Computed values

| formula | symmetry | system | functional | remark | result |
|---|---|---|---|---|---|
| intermediate of the gas-phase ligand exchange Ni(CH2CHCH2)Cp + Ga(CH3)3 → Ni(CH3)Cp + Ga(CH2CHCH2)(CH3)2 | - | on the singlet surface, new bonds made with the old ones still present | ωB97X-D3(BJ) | - | entropy at 298 K and 1 bar relative to the separated reactants -183.5 J/(mol K); Ni-Ga distance (additional bond between the two reactants) 2.32 Å; Ni-Ga Mayer bond order (additional bond between the two reactants) 0.41; total Hirshfeld charge on the first reactant's atoms -0.02 e |
| ordered Mg0.5Zn0.5O | Pmc2_1, orthorhombic | P(i), chemically ordered alloy | r2SCAN with HSE06 band edges | a lower state may be missing | zero phonon line (hole capture at charge +1) 2.40 eV; relaxation energy (hole capture at charge +1) 1.19 eV; emission width at 300 K (hole capture at charge +1) 0.70 eV |
| GaN (P63mc) at a doping level of 2.7×10²¹ cm⁻³ (6.25% substitution of Ga by Zr) | - | neutral dopants in a periodic supercell, undoped r2SCAN lattice parameters, without SOC | HSE06 on r2SCAN geometries | this method missed its lab check; dopant states pin the Fermi level, so the carrier count is an estimate | Fermi level above the valence band edge 4.733 eV; rise of the absorption edge 1.778 eV; optical effective mass of the electrons 0.517 m_e; unscreened plasma energy 2.20 eV |
| gas-phase dissociative electron attachment e⁻ + As(NHMe)3 → As(NHMe)2 + NHMe⁻ | - | - | CCSD(T)//ωB97X-D3(BJ) | not checked against measurements | thermochemical threshold energy at 0 K 2.40 eV |
| MgZnSe2 | P-4m2 | As on Se's site, an ordered alloy, in the growth that favours it most, with chemical potentials relative to the elements of -0.2 eV for As and -1.46 eV for Se | r2SCAN+rVV10 with HSE06 band edges | a lower state may be missing; an unsure finite-size correction; not checked against measurements | formation energy with Fermi level at valence band top (charge +5) 1.51 eV |
| amorphous gallium-zinc oxide (1:1 Ga:Zn) | - | O atom (bonded to 2 Ga and 1 Zn at 1.83 to 1.98 Å), no defects, quench #5 | HSE06 on r2SCAN geometries | such values missed their lab check; a learned potential made the glass | quadrupole coupling C_Q of ¹⁷O 5.51 MHz |
| shorted MIM structure with VN(001) plates and a (001)-oriented P4mm KNbO3 insulator | - | 16 cation planes thick, ending in NbO2 below and KO above, rock-salt VN strained to fit the film, started as one domain, polarized toward the top interface, polarity named as it started | r2SCAN+rVV10 | not checked against measurements | mean out-of-plane polar cation-anion offset in the bulk 0.14 Å |
| gaseous SiCl2(OtBu) | - | name: (tert-butoxo)dichlorosilicon | binary-encounter-Bethe (BEB) theory on Hartree-Fock orbitals with an ωB97M-V threshold | this method missed its lab check | peak total electron-impact ionization cross section 20.0 Å² |
| gaseous CH2ClI | - | name: chloroiodomethane | binary-encounter-Bethe (BEB) theory on G0W0 levels//ωB97X-D3(BJ) | not checked against measurements | total electron-impact ionization cross section at 100 eV 10.8 Å²; total electron-impact ionization cross section at 200 eV 8.11 Å²; total electron-impact ionization cross section at 500 eV 4.55 Å²; total electron-impact ionization cross section at 1000 eV 2.71 Å² |
| monoclinic Ga2O3 | - | Si(Ga)-Mg(Ga) pair, charge +1, spin 1/2, on the Ga site with 4 O at a mean 1.84 Å and the Ga site with 6 O at a mean 2.00 Å, about C1 symmetry, nucleus: Mg with 6 O at 2.00 to 2.14 Å, part of the defect, 2.14 Å from the atom with the most spin | PBEsol on HSE06 geometries | - | net spin on the atom (in its Voronoi cell) -0.002 electrons |
| bare (110)-oriented copper surface | - | surface Cu atom (bonded to 7 Cu, and to O of the adsorbate; level with the adsorbate-free surface's top heavy atom; one of 3 alike) beside the adsorbed product of the step MoO2Cl2 → MoO2Cl* + Cl*, surface coverage 0.93 nm⁻² | r2SCAN on r2SCAN+rVV10 geometries | not fully relaxed in its magnetic state; the product may have lower forms | Bader charge of Cu (ground state) 0.19 e; Bader charge of Cu (with the core hole, counting its charge) 0.66 e; range of the initial-state Cu 2p3/2 shifts over the like atoms (highest less lowest) 0.19 eV |
| amorphous indium-zinc oxide (2:1 In:Zn) | - | O atom (bonded to 3 In; 2.50 Å from the defect) at interstitial H (charge +1; as a hydroxyl; nearest metals In at 2.6 Å, In at 2.6 Å, In at 2.6 Å, In at 2.7 Å and Zn at 2.8 Å) | HSE06 on r2SCAN geometries | such values missed their lab check; a learned potential made the glass; includes a lasting rearrangement of the glass | quadrupole coupling C_Q of ¹⁷O 5.23 MHz |